DFT results

Q: What does DFT-HSE06 give for HfPtO<sub>4</sub> (I4<sub>1</sub>md)?
A: The computed bandgap energy is 2.82 eV.

Q: What does DFT-PBEsol give for Ir<sub>2</sub>CoZn (C2/m) (spins parallel)?
A: The magnetic moment per atom is 0.41 μB/atom.

Q: What does DFT-HSE06 give for ZrW<sub>2</sub> (P6<sub>3</sub>/mmc) (on the lattice of TiW2)?
A: The near-Fermi-level density of states (DOS, window half-width ≈ 0.4 eV) is 0.371 states/eV per atom, the isotropic shear modulus μ (Hill approximation) is 112.3 GPa, the Hill Young's modulus E<sub>H</sub> is 300.1 GPa, the stiffness matrix element C11 is 483.0 GPa, the stiffness matrix element C12 is 222.7 GPa and the stiffness matrix element C13 is 218.4 GPa.

Q: What does DFT-r2SCAN give for Hf<sub>2</sub>ZrPd<sub>4</sub>Ge<sub>2</sub>Si<sub>2</sub> (Immm)?
A: The near-Fermi-level density of states (DOS, window half-width ≈ 0.4 eV) is 0.297 states/eV per atom.